| Formula | Symmetry | System | Method | e²qQ/h for ⁶⁹Ga [MHz] | net unpaired spin inside the atomic Voronoi polyhedron [electrons] |
|---|---|---|---|---|---|
| wurtzite GaN | P63mc | Mn on Ga's site next to a vacancy of N, charge 0, spin 5/2, about Cs symmetry, nucleus: Ga with 4 N at 1.91 to 1.95 Å, 3.16 Å from the atom with the most spin | r2SCAN on HSE06 geometries | -8.58 | 0.010 |
| β-Ga2O3 | C2/m | C on O's site next to Zn on Ga's site, charge 0, spin 1/2, on the Ga site with 4 O at a mean 1.84 Å and the O site with 3 Ga at a mean 1.87 Å, about C1 symmetry, nucleus: Ga with 4 O at 1.92 to 2.18 Å and 1 C at 2.00 Å, 2.0 Å from the atom with the most spin | r2SCAN on HSE06 geometries | -41.2 | 0.001 |